Simulation summary

Q: What does DD-r2SCANH with spin-orbit coupling give for tetragonal ZnGa2SnP4 (I-42m)?
A: The bandgap difference (lowest direct − fundamental, DD-r2SCANH) is 0.14 eV.

Task: estimate the r2SCAN, of the electrons alone, at long wavelengths result for orthorhombic NaCaBr3Cl2 (Pnma).
Answer: refractive index (RI) 1.992 and optical anisotropy Δn 1.123

Q: What does r²SCAN give for the (10-1) surface of ScGa2RhO6 (P-1)?
A: The ionization potential is 6.08 eV.

Q: What does r2SCAN, with independent particles give for cubic MnCo (Pm-3m)?
A: The film k at 193 nm is 2.06 and the Re(ñ) of the film at 193 nm is 0.90.

Q: What does r²SCAN give for the (100) surface of SrTi3O7 (P21/m)?
A: The ionization potential is 5.54 eV.

Q: What does r²SCAN give for Co25Ni4 (I-43m)?
A: The bulk modulus B is 213 GPa.

Task: estimate the linear response in r2SCAN result for Ba4O3 (R-3m).
Answer: dimensionless e-ph coupling constant 0.37

Task: estimate the r2SCAN+U result for tetragonal CaThV2O8 (I-4).
Answer: bulk modulus B 128 GPa

Task: estimate the anisotropic Eliashberg theory in r2SCAN result for hexagonal NdZnSi (P-6m2).
Answer: Tc within anisotropic Migdal-Eliashberg theory at the r2SCAN level 0.7 K

Task: estimate the rev-vdW-DF2 result for orthorhombic ordered Sn0.5Ge0.5S (Pmn21).
Answer: atomic volume 22.7 Å3/atom

Q: What does r²SCAN give for monoclinic Ba2MgO3 (C2/c)?
A: The magnetization M is 0.00 Bohr magnetons per atom.

Q: What does HSE give for Tl2HgSiSe4 (I-42m)?
A: The calculated band gap is 1.32 eV.

Task: estimate the r2SCAN+rVV10 result for triclinic MgIn3SnP5 (P1).
Answer: modulus of rigidity (G) 32 GPa and elastic modulus 82 GPa

Task: estimate the r2SCAN+rVV10 result for tetragonal CsSbAs (I-4).
Answer: crystal density 4.27 g cm⁻³, formation energy ΔE_cp relative to the most competing phases 46 meV/atom and cohesive energy (E_coh) 2.65 eV per atom

Q: What does r2SCAN, for the best-conducting or the mean polarisation give for rhombohedral Si2Te3 (R-3m) (remark: above a zero of ε1 at 1.31 eV that is too damped to count)?
A: The energy of the lowest-lying plasmon mode for the most conducting or the mean polarization is 17.51 eV.

Q: What does r²SCAN give for monoclinic Hf3Zr2C2 (Cm)?
A: The magnetization M is 0.00 Bohr magnetons per atom.